Formula & Space group & System & Functional & Density of states within about 0.2 eV of the Fermi energy [states/eV per atom] \\
\hline
cubic Mg-Pt-Ag-Ga compound MgPtAgGa & F-43m & (110) surface, d_slab = 8.9 Å & r2SCAN+SOC & 0.345 \\
Rh5Ge2Si & Pbam & (100) surface, 13.4 Å film & r²SCAN & 0.620 \\